Computed values

rock-salt KCl(001) slab [Fm$\bar{3}$m], 15.6 Å thick film; PET-OMat-S (machine-learned potential); surface energy per unit area: 0.1 J/m² [measured: surface energy 0.11 J/m² (single crystal, (001) face, 298 K, in air, cleavage)]
tetragonal PtAu [P4/mmm]; PBE (remark: doubtful); mean density of states in a window of roughly ±0.4 eV centred on E$_{F}$: 0.791 states/eV per atom